First-principles data

HSE06 gives CaMgV2O7 (C2) an average Mg-site bond length (6 nearest neighbors) of 2.126 Å.